{"formula": "La2Pd4AgGa3", "sg": "P-4m2", "xc": "r²SCAN", "DOS at the Fermi level [per eV per atom]": 0.56}
{"formula": "Ca3LaIr8", "sg": "P3m1", "xc": "r²SCAN", "formation energy from the elements [eV atom⁻¹]": -0.59}
{"formula": "K2Mn2US6", "sg": "C2/m", "xc": "r²SCAN", "magnitude of C_Q(Mn) [MHz]": 11.5, "highest Mn NQR frequency [MHz]": 3.31}
{"formula": "AuGaSn", "sg": "P-1", "xc": "r²SCAN", "formation energy from the elements [eV atom⁻¹]": -0.10}